DFT results

| Compound | System | Theory | Remark | Result |
|---|---|---|---|---|
| SiC (4H polytype, (0001) surface, each top Si singly H-terminated) | etch step (*C)2Si(OH)2 + H2O(g) → (*C)Si(OH)3 + *CH (H2O breaking the Si-C back bond; once the site has reacted with 1 H2O), periodic slab with a lateral area of 0.98 nm² | r2SCAN+rVV10 | on the hexagonally stacked one of this polytype's two terraces; charges from the smooth valence density | Bader charge of the reacting C atom at the transition state -2.67 e; Bader charge of the reacting Si atom at the transition state 3.01 e; Bader charge of the reacting O atom at the transition state -1.42 e; Bader charge of the reacting H atom at the transition state 0.67 e |
| H-terminated diamond(111) | reaction NH2(g) + H* → NH3(g) (abstraction by a radical) at a surface C atom, 0.88 nm² slab cell | r2SCAN+rVV10 | - | Bader charge of the reacting C atom at the transition state -0.10 e; Bader charge of the reacting H atom at the transition state 0.21 e; Bader charge of the reacting N atom at the transition state -0.89 e |